{"compound": "NiFeOF3", "space_group": "C2/m", "method": "r2SCAN+rVV10", "ΔHf [eV atom⁻¹]": -2.2}
{"compound": "RbNaIrO4", "space_group": "C2/c", "method": "r2SCAN+rVV10", "ΔHf [eV atom⁻¹]": -1.3}
{"compound": "KLaFe2O6", "space_group": "P4/mmm", "method": "r2SCAN", "ΔHf [eV atom⁻¹]": -2.2}
{"compound": "KAcSn2O6", "space_group": "P4/mmm", "method": "r2SCAN+rVV10", "ΔHf [eV atom⁻¹]": -2.5}
{"compound": "Cs2S2O3·H2O", "space_group": "C2/m", "method": "r2SCAN+rVV10", "ΔHf [eV atom⁻¹]": -1.5}
{"compound": "WAlB (tungsten aluminium boride)", "space_group": "Cmcm", "method": "PBE", "ΔHf [eV atom⁻¹]": -0.3}
{"compound": "La5Bi3I", "space_group": "P63/mcm", "method": "PBE", "ΔHf [eV atom⁻¹]": -1.0}
{"compound": "Tl4ZrO4", "space_group": "I-4", "method": "r2SCAN+rVV10", "ΔHf [eV atom⁻¹]": -1.6}
{"compound": "CsCl-type thallous fluoride", "space_group": "Pm-3m", "method": "PBE", "ΔHf [eV atom⁻¹]": -1.6, "experimental value": "TlF (Pbcm): formation enthalpy = -324.6 kJ/mol, or -1.682 eV/atom (298 K)"}
{"compound": "ThPb", "space_group": "P312", "method": "r2SCAN", "ΔHf [eV atom⁻¹]": -0.5}
{"compound": "RbAgSe", "space_group": "Cmcm", "method": "r2SCAN+rVV10", "ΔHf [eV atom⁻¹]": -0.8}
{"compound": "FeNi2Zn", "space_group": "I4/mmm", "method": "r2SCAN", "ΔHf [eV atom⁻¹]": -0.2}
{"compound": "WP2", "space_group": "Cmc21", "method": "PBE", "ΔHf [eV atom⁻¹]": -0.4}
{"compound": "K2LiAlF6", "space_group": "P-3m1", "method": "r2SCAN0", "ΔHf [eV atom⁻¹]": -3.6}
{"compound": "Sr6NiCdSn", "space_group": "Immm", "method": "r2SCAN", "ΔHf [eV atom⁻¹]": -0.2}
{"compound": "KClO4", "space_group": "F-43m", "method": "PBE", "ΔHf [eV atom⁻¹]": -0.6, "experimental value": "KClO4 (orthorhombic, Pnma): formation enthalpy = -433.5 kJ/mol (298 K)"}